Simulation summary

monoclinic Sc2InCl5F2 [C2/m, No. 12] by r2SCAN+rVV10 → mass per unit volume 2.86 g cm⁻³, ΔE vs. competing phases 28 meV atom⁻¹, cohesive energy per atom 4.60 eV atom⁻¹
tetragonal Th6ZnGe2 [I4/mcm, No. 140] by r2SCAN → mass per unit volume 10.66 g cm⁻³, cohesive energy per atom 5.44 eV atom⁻¹, density of states at the Fermi level 0.98 per eV per atom
rhombohedral silver indium disulfide (AgInS2) [R-3m, No. 166] by r2SCAN+rVV10 → mass per unit volume 6.06 g cm⁻³, ΔE vs. competing phases 6 meV atom⁻¹, cohesive energy per atom 3.53 eV atom⁻¹ [lab value: AgInS2 (chalcopyrite, I-42d): density = 5 g/cm³ (X-ray)]
tetragonal ZnThSnBr8 [I-4, No. 82] by r2SCAN → mass per unit volume 5.06 g cm⁻³, ΔE vs. competing phases 48 meV atom⁻¹, cohesive energy per atom 3.30 eV atom⁻¹
orthorhombic butter of arsenic (AsCl3) [P2_12_12_1, No. 19] by r2SCAN+D4 → mass per unit volume 2.65 g cm⁻³, ΔE vs. competing phases -167 meV atom⁻¹
tetragonal ScTaPt2Sn2 [I-42d, No. 122] by r2SCAN → mass per unit volume 11.39 g cm⁻³, ΔE vs. competing phases -107 meV atom⁻¹, cohesive energy per atom 5.91 eV atom⁻¹
tetragonal KCuMnS2 [I-4m2, No. 119] by r2SCAN → mass per unit volume 3.61 g cm⁻³, ΔE vs. competing phases -17 meV atom⁻¹, cohesive energy per atom 3.81 eV atom⁻¹
hexagonal hafnium(IV) selenide (HfSe2) [P6_3mc, No. 186] by PBE → mass per unit volume 6.30 g cm⁻³, ΔE vs. competing phases -192 meV atom⁻¹, cohesive energy per atom 5.23 eV atom⁻¹ [lab value: HfSe2 (P-3m1): density = 7.46 g/cm³]
Sr2BN2F [P4/nmm] by r2SCAN → mass per unit volume 4.05 g cm⁻³, ΔE vs. competing phases 91 meV atom⁻¹, cohesive energy per atom 5.33 eV atom⁻¹ [lab value: Sr2BN2F (orthorhombic): density = 3.933 g/cm³ (X-ray density)]
monoclinic Ca2RuOs2B5 [C2, No. 5] by r2SCAN → mass per unit volume 7.33 g cm⁻³, ΔE vs. competing phases -10 meV atom⁻¹, cohesive energy per atom 6.22 eV atom⁻¹, density of states at the Fermi level 0.31 per eV per atom
Ca2C6S [R-3m] by r2SCAN+rVV10 → mass per unit volume 2.56 g cm⁻³, ΔE vs. competing phases 9 meV atom⁻¹, cohesive energy per atom 6.57 eV atom⁻¹, density of states at the Fermi level 0.16 per eV per atom
Sr2CrOsO6 [P4/nnc] by r2SCAN+U → mass per unit volume 7.15 g cm⁻³, ΔE vs. competing phases 7 meV atom⁻¹
orthorhombic Cs4SeS3 [Pmm2, No. 25] by r2SCAN → mass per unit volume 3.29 g cm⁻³, ΔE vs. competing phases 5 meV atom⁻¹, cohesive energy per atom 2.89 eV atom⁻¹
hexagonal molybdenum diboride (MoB2) [P6_3/mmc, No. 194] by r2SCAN → mass per unit volume 7.13 g cm⁻³, ΔE vs. competing phases -48 meV atom⁻¹, cohesive energy per atom 6.45 eV atom⁻¹, density of states at the Fermi level 0.24 per eV per atom [lab value: MoB2 (hexagonal, P6/mmm): cohesive energy = 6.55 eV per atom (atomization energy from thermochemical data at 298 K); MoB2 (phase not stated): density = 7.78 g/cm³ (X-ray density)]
tetragonal CeThN2 [I4_1/amd, No. 141], NSP calculation by r2SCAN → mass per unit volume 9.94 g cm⁻³, cohesive energy per atom 6.59 eV atom⁻¹, density of states at the Fermi level 0.93 per eV per atom
tetragonal BeThF6 [I-4, No. 82] by r2SCAN → mass per unit volume 4.75 g cm⁻³, ΔE vs. competing phases 55 meV atom⁻¹, cohesive energy per atom 5.91 eV atom⁻¹